Simulation summary

We ran PBEsol ΔSCF on r²SCAN+rVV10 geometries on a C atom (in a molecule with no bond to the surface; bonded to O and 2 C; one of 2 alike) of intact adsorbed acetylacetone (enol) on amorphous SiO2 with 4.1 OH groups/nm² (at a coverage of 0.69/nm²) (remark: its lab check passed, but had no case like this; one small patch, and a learned potential made the glass; the surface is metastable, as it has a lower form) and found that its core-level C 1s binding energy (from the vacuum level of the adsorbate-free surface, calibrated to one measured line) is 292.85 eV.